Simulation summary

1. (1 0 0) Ni2Co5Rh surface (Pmmn, No. 59), 10.1 Å film: vdW-DF2 (remark: doubtful: it includes the strain energy of another functional's geometry) specific surface energy 1.6 J m-2
2. Th3P4-type Hf3N4, Pt replacing Hf (Pt(Hf)), 1 in 12: LDA (remark: doubtful: it includes the strain energy of another functional's geometry) ΔE_sub 8.4 eV
3. BiSn2Ga2 (P4/mbm, No. 127): PET-OMAD-S (machine-learned potential) ΔHf 0.0 eV/atom
4. AlWMoTa (I4/mmm, No. 139): HSEsol computed bandgap 0.0 eV
5. Al5FeRu4 (P4/mmm, No. 123): PBEsol cell parameter a 2.959 angstrom, lattice constant c 14.72 angstrom, volumetric mass density 7.663 g/cm3, mean nearest-neighbour (NN) spacing 2.551 angstrom, separation of the closest pair of atoms 2.515 angstrom
6. Ti2V3Si4 (P21/c), (100) surface, 12.1 Å film: r2SCAN specific surface energy 2.2 J m-2
7. (1 0 0) CaHOF surface (Pmn2_1, No. 31), 7.0 Å film: r2SCAN+rVV10 specific surface energy 0.9 J m-2
8. ZnTi2N, (10-10) slab, about 13 Å thick: HSE06 computed bandgap 0.0 eV
9. (11-20) Sn2CuCo surface (P-6m2, No. 187), 10.0 Å film: r2SCAN magnetic moment 0.3 Bohr magnetons per atom
10. OsLa6I10 (P-1), neutral Os on the I site (site 4 of 5), 34-atom cell, from the pure elements: r2SCAN E_f 5.2 eV
11. (1 1 0) Pt5Co4Fe surface (Pmmm, No. 47), 6.5 Å film: MACE-MPA-0 (machine-learned potential) specific surface energy 1.8 J m-2
12. FeSc4Te (C2/c, No. 15): optPBE-vdW (remark: doubtful: it includes the strain energy of another functional's geometry) ΔHf -0.5 eV/atom